Computed values

formula & case & theory & remark & result \\
\hline
a-InGaZnO₄ & reaction In-O + NH3 → In-NH2 + H-O of one molecule with one In-O bond, one typical bond of length 2.13 Å, attacked In linked to 5 O, leaving O linked to 1 Ga, 2 Zn and 1 In making 110°, 114° and 116° with the bond & r2SCAN+rVV10 & this method missed its lab check on reaction energies; a learned potential made the glass; other bonds change too; the search is unsure in glasses with a metal & overall reaction energy from the free gas molecule and guest-free glass to the product (negative if downhill) 1.50 eV \\
ZrI₄* dissociation to ZrI₃* + I* on the (110) face of Al-terminated D0₂₃ (ZrAl3-type) ZrAl₃ & - & optB88-vdW//rev-vdW-DF2 & this method puts whole depositions too far uphill & reaction energy with each species adsorbed separately 0.07 eV \\
Ru(10-10) with 1.1 F per nm² on its terrace & etch step *RuO3 + *F → RuO3F(g) (the Ru is an adatom, and takes F from the terrace), 0.92 nm² cell & RPBE//r2SCAN+rVV10 & not checked against measurements; its electronic state is in doubt; r2SCAN+rVV10's magnetism here may be an artefact; the initial surface has a lower form; the open-shell product is less sure & reaction energy with the separated products as the final state 5.31 eV \\
reaction NiCpN* → NiN* + (Cp)* on Al-terminated NiAl(100) & - & RPBE//rev-vdW-DF2 & this method puts whole depositions too far uphill & reaction energy with each species adsorbed separately -0.44 eV \\
elementary step Al(CH₃)₂ClF* → Al(CH₃)ClF* + CH₃* on RuAl(110) with mixed Al/Ru termination & - & rev-vdW-DF2 & this method puts whole depositions too far uphill; an adsorbate has partly split & reaction energy with each species adsorbed separately -0.59 eV \\
the reaction CF3CHO* → CF3CO* + H* on Rh(100) & - & RPBE//rev-vdW-DF2 & not checked against measurements & reaction energy with each species adsorbed separately -0.62 eV \\
the reaction H2* → 2 H* on Al-terminated γ-TiAl(110) precovered with 8.8 H per nm² & 1.37 nm² cell & optB88-vdW//rev-vdW-DF2 & not checked against measurements & reaction energy with each species adsorbed separately -0.35 eV \\
the reaction Co(iPr-amd)2* → Co(iPr-amd)* + iPr-amd* on Co/Si-terminated CoSi2(110) & iPr-amd: N,N'-diisopropylacetamidinate & RPBE//rev-vdW-DF2 & this method puts whole depositions too far uphill; may be bound too weakly, as this method favours another spin & reaction energy with each species adsorbed separately -3.39 eV \\
bond scission in adsorbed CHCHCHCHCHCH to give 2 CHCHCH* on Ir(100) & - & rev-vdW-DF2 & not checked against measurements & reaction energy with each species adsorbed separately -0.35 eV \\
bond-breaking step that turns adsorbed C₂H₅ into adsorbed CH₃CH plus hydrogen adatom on Hf/N-terminated HfN(100) & - & optB88-vdW//rev-vdW-DF2 & not checked against measurements & reaction energy with each species adsorbed separately 0.74 eV \\
a-Si₃N₄ surface model with 4.3 NH₂ sites and 4.3 NH sites per nm² & etch step (*N)2SiF2 + HF(g) + NH3(g) → (*N)SiF3 + *NH + NH3(g) (HF breaking the Si-N back bond, with NH3 as the proton's relay; once the site has reacted with 1 HF), 1.16 nm² slab cell, reaction at the Si with starting bonds of 1.59 and 1.60 Å to F and 1.71 and 1.73 Å to N, of which the 1.71 Å one is cleaved & RPBE//r2SCAN+rVV10 & not checked against measurements; its edge-sharing tetrahedra may be unusually reactive; one patch of a glass that a learned potential made; one site of one small amorphous model; the surface is metastable, as it has a lower form & net energy change from isolated reactants to isolated products -0.49 eV; energy of the adsorbed products relative to the separated reactants -0.46 eV \\
SiFCH₃(ads) → CH₃(ads) + SiF(ads) on Mo₅Si₃(110) with Si termination & - & rev-vdW-DF2 & not checked against measurements & reaction energy with each species adsorbed separately 0.34 eV \\